Computed values

Crystal  Symmetry  System  Theory  Result
ordered Cd<sub>0.5</sub>Hg<sub>0.25</sub>Zn<sub>0.25</sub>S  R3m  +3% uniaxial strain along [1-100], other dimensions held  Stillinger-Weber (force field)  lowest zone-centre optic mode frequency (negative when imaginary) 41.74 cm⁻¹
In2BiSbS2  Cm  -  r2SCAN+D3(BJ)  density ρ 5.791 g/cm3; average nearest-neighbor distance 2.644 angstrom; mean nearest-neighbour (NN) distance of antimony for a coordination number of 3 2.887 angstrom; mean nearest-neighbour (NN) distance of bismuth for a coordination number of 3 2.916 angstrom
SmOsGe3  I4mm  on the lattice of LaOsGe3  DFT (r2SCAN)  magnetization M 1.13 μB per atom
ordered Cd<sub>0.6</sub>Hg<sub>0.4</sub>Se  I-4m2  +2% uniaxial strain along [100]  HSE12  calculated direct band gap 0.955 eV; energy relative to the unstrained structure 1.698 meV/atom; σ (uniaxial, tension positive) 0.943 GPa
Ta2Mo3Ni  R-3m  -  PBEsol+DMFT  calculated energy gap 0.00 eV
Hf<sub>3</sub>SiO<sub>8</sub>  Immm  -  DFT-PBEsol  v<sub>t</sub> (polycrystal) 3.555 km s⁻¹; Debye temperature (elastic) 528.8 K
strontium gold copper silicide (SrAuCuSi<sub>2</sub>)  I-4m2  +1.6% uniaxial strain along [001], other dimensions held  DFT (r2SCAN)  lowest zone-centre optic mode frequency (negative when imaginary) 70.64 cm⁻¹
intermetallic Co<sub>4</sub>PtAl<sub>5</sub>  P4/mmm  +2.25% shear strain between [110] and [001]  DFT-PBEsol  mean density of states in a window of roughly ±0.2 eV centred on E<sub>F</sub> 0.348 states/eV per atom; energy relative to the unstrained structure 2.362 meV/atom; shear stress component 2.834 GPa